| Crystal | Symmetry | Case | Theory | Remark | Surface energy [J m-2] |
|---|---|---|---|---|---|
| Ba2H3I | P-3m1 | (11-20) surface, 4.4 Å film | PET-OMAD-S (machine-learned potential) | - | 0.34 |
| (100)-oriented tetragonal LaCuAlSi2 surface | I-4m2 | 8.1-Å-thick slab | LDA | doubtful: it includes the strain energy of another functional's geometry | 1.29 |
| (110)-oriented monoclinic Ba8Au2P surface | C2/m | 15.9-Å-thick slab | MACE-MPA-0 (machine-learned potential) | - | 0.27 |
| (10-10)-oriented hexagonal Fe3In surface | P63/mmc | 9.3-Å-thick slab | MACE-MPA-0 (machine-learned potential) | - | 1.14 |
| K6O2Se | P-31m | (11-20) surface, 10.3 Å film | PBEsol | - | 0.27 |
| (10-10)-oriented hexagonal Sc3GaO surface | P63/mmc | 10.5-Å-thick slab | r²SCAN | - | 1.33 |
| CsPSSe2 | Immm | (110) surface, 22.7 Å film | LDA | doubtful: it includes the strain energy of another functional's geometry | 0.12 |
| (110)-oriented tetragonal MgZnS2 surface | I-42d | 3.9-Å-thick slab | BLYP | doubtful: it includes the strain energy of another functional's geometry | 0.39 |